Q: What does binary-encounter-Bethe (BEB) theory on G0W0 levels//ωB97X-D3(BJ) give for gaseous SiF(OH)2 (name: fluorodihydroxosilicon) (remark: not checked against measurements)?
A: The electron-impact TICS at 70 eV is 7.51 Å², the electron-impact TICS at 100 eV is 7.70 Å², the electron-impact TICS at 200 eV is 6.61 Å², the electron-impact TICS at 500 eV is 4.14 Å² and the electron-impact TICS at 1000 eV is 2.58 Å².

Task: estimate the binary-encounter-Bethe (BEB) theory on Hartree-Fock orbitals with an ωB97M-V threshold result for gaseous Pt(C2Me2)(CO)2 (name: (2-butyne)dicarbonylplatinum) (remark: not checked against measurements).
Answer: electron-impact TICS at 70 eV 20.0 Å², electron-impact TICS at 100 eV 19.9 Å², electron-impact TICS at 200 eV 16.3 Å², electron-impact TICS at 500 eV 9.88 Å² and electron-impact TICS at 1000 eV 6.06 Å²

Q: What does binary-encounter-Bethe (BEB) theory on G0W0 levels//ωB97X-D3(BJ) give for gaseous ZrCl3(NMe2) (name: trichloro(dimethylamido)zirconium) (remark: not checked against measurements)?
A: The electron-impact TICS at 70 eV is 22.7 Å², the electron-impact TICS at 100 eV is 21.9 Å², the electron-impact TICS at 200 eV is 17.1 Å², the electron-impact TICS at 500 eV is 9.91 Å² and the electron-impact TICS at 1000 eV is 5.97 Å².

Task: estimate the binary-encounter-Bethe (BEB) theory on G0W0 levels//ωB97X-D3(BJ) result for gaseous CoMe2 (name: dimethylcobalt) (remark: not checked against measurements).
Answer: electron-impact TICS at 70 eV 10.1 Å², electron-impact TICS at 100 eV 10.1 Å², electron-impact TICS at 200 eV 8.56 Å², electron-impact TICS at 500 eV 5.41 Å² and electron-impact TICS at 1000 eV 3.40 Å²

Q: What does binary-encounter-Bethe (BEB) theory on G0W0 levels//ωB97X-D3(BJ) give for gaseous LaH(vinyl)2 (name: hydridodivinyllanthanum) (remark: not checked against measurements)?
A: The electron-impact TICS at 70 eV is 18.2 Å², the electron-impact TICS at 100 eV is 17.2 Å², the electron-impact TICS at 200 eV is 13.1 Å², the electron-impact TICS at 500 eV is 7.45 Å² and the electron-impact TICS at 1000 eV is 4.46 Å².

Q: What does binary-encounter-Bethe (BEB) theory on G0W0 levels//ωB97X-D3(BJ) give for gaseous Zr(OMe)4(OH2) (name: aquatetramethoxozirconium) (remark: not checked against measurements)?
A: The electron-impact TICS at 70 eV is 27.0 Å², the electron-impact TICS at 100 eV is 26.9 Å², the electron-impact TICS at 200 eV is 22.2 Å², the electron-impact TICS at 500 eV is 13.4 Å² and the electron-impact TICS at 1000 eV is 8.20 Å².

Q: What does binary-encounter-Bethe (BEB) theory on G0W0 levels//ωB97X-D3(BJ) give for gaseous GaH (name: gallium monohydride) (remark: not checked against measurements)?
A: The electron-impact TICS at 70 eV is 4.35 Å², the electron-impact TICS at 100 eV is 4.08 Å², the electron-impact TICS at 200 eV is 3.23 Å², the electron-impact TICS at 500 eV is 2.05 Å² and the electron-impact TICS at 1000 eV is 1.33 Å².

Task: estimate the binary-encounter-Bethe (BEB) theory on Hartree-Fock orbitals with an ωB97M-V threshold result for gaseous BMe2(NiPr2) (name: (diisopropylamino)dimethylborane) (remark: not checked against measurements).
Answer: electron-impact TICS at 70 eV 25.4 Å², electron-impact TICS at 100 eV 24.8 Å², electron-impact TICS at 200 eV 19.7 Å², electron-impact TICS at 500 eV 11.5 Å² and electron-impact TICS at 1000 eV 6.98 Å²

Q: What does binary-encounter-Bethe (BEB) theory on G0W0 levels//ωB97X-D3(BJ) give for gaseous PhEt (name: ethylbenzene) (remark: not checked against measurements)?
A: The electron-impact TICS at 70 eV is 20.1 Å², the electron-impact TICS at 100 eV is 19.5 Å², the electron-impact TICS at 200 eV is 15.3 Å², the electron-impact TICS at 500 eV is 8.88 Å² and the electron-impact TICS at 1000 eV is 5.36 Å².

Task: estimate the binary-encounter-Bethe (BEB) theory on Hartree-Fock orbitals with an ωB97M-V threshold result for gaseous Mn(OH)(hfac) (name: (hexafluoroacetylacetonato)(hydroxo)manganese) (remark: not checked against measurements).
Answer: electron-impact TICS at 70 eV 17.7 Å², electron-impact TICS at 100 eV 19.1 Å², electron-impact TICS at 200 eV 17.6 Å², electron-impact TICS at 500 eV 11.7 Å² and electron-impact TICS at 1000 eV 7.45 Å²

Q: What does binary-encounter-Bethe (BEB) theory on G0W0 levels//ωB97X-D3(BJ) give for gaseous IrO (name: iridium monoxide) (remark: not checked against measurements; a ground state's spin is unsure)?
A: The electron-impact TICS at 70 eV is 8.82 Å², the electron-impact TICS at 100 eV is 8.62 Å², the electron-impact TICS at 200 eV is 7.00 Å², the electron-impact TICS at 500 eV is 4.23 Å² and the electron-impact TICS at 1000 eV is 2.59 Å².

Task: estimate the binary-encounter-Bethe (BEB) theory on G0W0 levels//ωB97X-D3(BJ) result for gaseous Ni(MeCp)F (name: fluoro(methylcyclopentadienyl)nickel) (remark: not checked against measurements).
Answer: electron-impact TICS at 70 eV 17.9 Å², electron-impact TICS at 100 eV 18.1 Å², electron-impact TICS at 200 eV 15.5 Å², electron-impact TICS at 500 eV 9.80 Å² and electron-impact TICS at 1000 eV 6.16 Å²

Q: What does binary-encounter-Bethe (BEB) theory on G0W0 levels//ωB97X-D3(BJ) give for gaseous Si(nBu)F2 (name: butyldifluorosilicon) (remark: not checked against measurements)?
A: The electron-impact TICS at 70 eV is 16.0 Å², the electron-impact TICS at 100 eV is 15.9 Å², the electron-impact TICS at 200 eV is 13.1 Å², the electron-impact TICS at 500 eV is 7.87 Å² and the electron-impact TICS at 1000 eV is 4.82 Å².

Task: estimate the binary-encounter-Bethe (BEB) theory on Hartree-Fock orbitals with an ωB97M-V threshold result for gaseous BMe2(SiMe3) (name: dimethyl(trimethylsilyl)borane) (remark: not checked against measurements).
Answer: electron-impact TICS at 70 eV 20.1 Å², electron-impact TICS at 100 eV 19.3 Å², electron-impact TICS at 200 eV 15.0 Å², electron-impact TICS at 500 eV 8.62 Å² and electron-impact TICS at 1000 eV 5.18 Å²

Q: What does binary-encounter-Bethe (BEB) theory on G0W0 levels//ωB97X-D3(BJ) give for gaseous LiCl (name: lithium chloride) (remark: not checked against measurements)?
A: The electron-impact TICS at 70 eV is 6.35 Å², the electron-impact TICS at 100 eV is 5.83 Å², the electron-impact TICS at 200 eV is 4.28 Å², the electron-impact TICS at 500 eV is 2.37 Å² and the electron-impact TICS at 1000 eV is 1.40 Å².

Task: estimate the binary-encounter-Bethe (BEB) theory on G0W0 levels//ωB97X-D3(BJ) result for gaseous SiCl(OMe)2 (name: chlorodimethoxosilicon) (remark: not checked against measurements).
Answer: electron-impact TICS at 70 eV 15.6 Å², electron-impact TICS at 100 eV 15.3 Å², electron-impact TICS at 200 eV 12.3 Å², electron-impact TICS at 500 eV 7.26 Å² and electron-impact TICS at 1000 eV 4.41 Å²

Q: What does binary-encounter-Bethe (BEB) theory on G0W0 levels//ωB97X-D3(BJ) give for gaseous IrS2 (name: iridium disulfide) (remark: not checked against measurements; spin-contaminated)?
A: The electron-impact TICS at 70 eV is 14.1 Å², the electron-impact TICS at 100 eV is 13.3 Å², the electron-impact TICS at 200 eV is 10.2 Å², the electron-impact TICS at 500 eV is 5.88 Å² and the electron-impact TICS at 1000 eV is 3.53 Å².

Q: What does binary-encounter-Bethe (BEB) theory on Hartree-Fock orbitals with an ωB97M-V threshold give for gaseous Mg(OH)(acac) (name: (acetylacetonato)(hydroxo)magnesium) (remark: not checked against measurements)?
A: The electron-impact TICS at 70 eV is 17.0 Å², the electron-impact TICS at 100 eV is 17.0 Å², the electron-impact TICS at 200 eV is 14.1 Å², the electron-impact TICS at 500 eV is 8.50 Å² and the electron-impact TICS at 1000 eV is 5.21 Å².

Task: estimate the binary-encounter-Bethe (BEB) theory on Hartree-Fock orbitals with an ωB97M-V threshold result for gaseous S(OH)(OtBu) (name: (tert-butoxo)(hydroxo)sulfur) (remark: not checked against measurements).
Answer: electron-impact TICS at 70 eV 16.5 Å², electron-impact TICS at 100 eV 16.3 Å², electron-impact TICS at 200 eV 13.2 Å², electron-impact TICS at 500 eV 7.89 Å² and electron-impact TICS at 1000 eV 4.81 Å²

Task: estimate the binary-encounter-Bethe (BEB) theory on G0W0 levels//ωB97X-D3(BJ) result for gaseous SiMe2(NMe2)2 (name: bis(dimethylamino)dimethylsilane) (remark: not checked against measurements).
Answer: electron-impact TICS at 70 eV 27.3 Å², electron-impact TICS at 100 eV 26.4 Å², electron-impact TICS at 200 eV 20.7 Å², electron-impact TICS at 500 eV 12.0 Å² and electron-impact TICS at 1000 eV 7.22 Å²

Task: estimate the binary-encounter-Bethe (BEB) theory on G0W0 levels//ωB97X-D3(BJ) result for gaseous AlMe2(NEtMe) (name: (ethylmethylamido)dimethylaluminium) (remark: not checked against measurements).
Answer: electron-impact TICS at 70 eV 21.4 Å², electron-impact TICS at 100 eV 20.5 Å², electron-impact TICS at 200 eV 16.0 Å², electron-impact TICS at 500 eV 9.20 Å² and electron-impact TICS at 1000 eV 5.53 Å²

Q: What does binary-encounter-Bethe (BEB) theory on G0W0 levels//ωB97X-D3(BJ) give for gaseous Ru(CO)5 (name: pentacarbonylruthenium) (remark: not checked against measurements)?
A: The electron-impact TICS at 70 eV is 19.9 Å², the electron-impact TICS at 100 eV is 20.2 Å², the electron-impact TICS at 200 eV is 17.2 Å², the electron-impact TICS at 500 eV is 10.7 Å² and the electron-impact TICS at 1000 eV is 6.63 Å².

Task: estimate the binary-encounter-Bethe (BEB) theory on G0W0 levels//ωB97X-D3(BJ) result for gaseous Pd(NH2)(acac) (name: (acetylacetonato)(amido)palladium) (remark: not checked against measurements).
Answer: electron-impact TICS at 70 eV 25.5 Å², electron-impact TICS at 100 eV 25.2 Å², electron-impact TICS at 200 eV 20.7 Å², electron-impact TICS at 500 eV 12.5 Å² and electron-impact TICS at 1000 eV 7.66 Å²

Task: estimate the binary-encounter-Bethe (BEB) theory on G0W0 levels//ωB97X-D3(BJ) result for gaseous CrOF (name: fluorooxochromium) (remark: not checked against measurements).
Answer: electron-impact TICS at 70 eV 6.10 Å², electron-impact TICS at 100 eV 6.40 Å², electron-impact TICS at 200 eV 5.78 Å², electron-impact TICS at 500 eV 3.80 Å² and electron-impact TICS at 1000 eV 2.42 Å²

Task: estimate the binary-encounter-Bethe (BEB) theory on G0W0 levels//ωB97X-D3(BJ) result for gaseous CaH2 (name: calcium dihydride) (remark: not checked against measurements).
Answer: electron-impact TICS at 70 eV 5.48 Å², electron-impact TICS at 100 eV 4.74 Å², electron-impact TICS at 200 eV 3.19 Å², electron-impact TICS at 500 eV 1.66 Å² and electron-impact TICS at 1000 eV 0.956 Å²

Task: estimate the binary-encounter-Bethe (BEB) theory on G0W0 levels//ωB97X-D3(BJ) result for gaseous AuCl(CNMe) (name: chloro(methyl isocyanide)gold) (remark: not checked against measurements).
Answer: electron-impact TICS at 70 eV 16.9 Å², electron-impact TICS at 100 eV 16.5 Å², electron-impact TICS at 200 eV 13.2 Å², electron-impact TICS at 500 eV 7.84 Å² and electron-impact TICS at 1000 eV 4.77 Å²

Q: What does binary-encounter-Bethe (BEB) theory on G0W0 levels//ωB97X-D3(BJ) give for gaseous Sn(allyl)Cl3 (name: (allyl)trichlorotin) (remark: not checked against measurements)?
A: The electron-impact TICS at 70 eV is 21.4 Å², the electron-impact TICS at 100 eV is 20.4 Å², the electron-impact TICS at 200 eV is 15.7 Å², the electron-impact TICS at 500 eV is 8.94 Å² and the electron-impact TICS at 1000 eV is 5.35 Å².

Q: What does binary-encounter-Bethe (BEB) theory on Hartree-Fock orbitals with an ωB97M-V threshold give for gaseous AsMe2(NHtBu) (name: (tert-butylamino)dimethylarsine) (remark: not checked against measurements)?
A: The electron-impact TICS at 70 eV is 22.7 Å², the electron-impact TICS at 100 eV is 22.0 Å², the electron-impact TICS at 200 eV is 17.2 Å², the electron-impact TICS at 500 eV is 9.99 Å² and the electron-impact TICS at 1000 eV is 6.02 Å².

Q: What does binary-encounter-Bethe (BEB) theory on G0W0 levels//ωB97X-D3(BJ) give for gaseous Ge(NH2)2 (name: diamidogermanium) (remark: not checked against measurements)?
A: The electron-impact TICS at 70 eV is 9.56 Å², the electron-impact TICS at 100 eV is 9.13 Å², the electron-impact TICS at 200 eV is 7.07 Å², the electron-impact TICS at 500 eV is 4.08 Å² and the electron-impact TICS at 1000 eV is 2.45 Å².

Q: What does binary-encounter-Bethe (BEB) theory on G0W0 levels//ωB97X-D3(BJ) give for gaseous AlMe2(NEt2) (name: (diethylamido)dimethylaluminium) (remark: not checked against measurements)?
A: The electron-impact TICS at 70 eV is 24.3 Å², the electron-impact TICS at 100 eV is 23.4 Å², the electron-impact TICS at 200 eV is 18.2 Å², the electron-impact TICS at 500 eV is 10.5 Å² and the electron-impact TICS at 1000 eV is 6.30 Å².

Q: What does binary-encounter-Bethe (BEB) theory on G0W0 levels//ωB97X-D3(BJ) give for gaseous SiH2F (name: fluorosilyl radical) (remark: not checked against measurements)?
A: The electron-impact TICS at 70 eV is 4.92 Å², the electron-impact TICS at 100 eV is 4.85 Å², the electron-impact TICS at 200 eV is 3.95 Å², the electron-impact TICS at 500 eV is 2.38 Å² and the electron-impact TICS at 1000 eV is 1.46 Å².

Q: What does binary-encounter-Bethe (BEB) theory on G0W0 levels//ωB97X-D3(BJ) give for gaseous SeI2 (name: selenium diiodide) (remark: not checked against measurements)?
A: The electron-impact TICS at 70 eV is 15.3 Å², the electron-impact TICS at 100 eV is 13.9 Å², the electron-impact TICS at 200 eV is 9.96 Å², the electron-impact TICS at 500 eV is 5.40 Å² and the electron-impact TICS at 1000 eV is 3.17 Å².